Calculated properties

| formula | system | method | remark | A_iso(⁹³Nb) [MHz] |
|---|---|---|---|---|
| monoclinic zirconia | defect pair of a nitrogen atom occupying an oxygen lattice site and a niobium atom occupying a zirconium lattice site (N_O–Nb_Zr), charge -1, spin 1/2, on the O site with 4 Zr at a mean 2.21 Å, about C1 symmetry, nucleus: Nb with 6 O at 2.03 to 2.28 Å and 1 N at 2.04 Å, part of the defect and with the most spin | DD-PBE0 on HSE06 geometries | transition-metal guests' couplings missed their lab check; much of the isotropic part may be the PAW potential's error; the PAW potential put a test molecule's isotropic part far off; the orbital term is left out, and may be large | -242 |